Calculated properties

| Formula | System | Functional | Remark | O-N bond length [Å] | Highest harmonic wavenumber of the defect's atoms, with the host held [cm-1] | Bader charge of that O [e] | Bader charge of that N [e] |
|---|---|---|---|---|---|---|---|
| substitutional N on the O site in amorphous In-Ga-O (In:Ga = 1:2) | charge +1, as N bonded to an O, with O bonded to In at 2.07 Å, In at 2.23 Å, and N bonded to Ga at 1.93 Å, Ga at 1.96 Å, Ga at 1.98 Å | r2SCAN | a learned potential made the glass | 1.496 | 853 | -0.89 | -0.93 |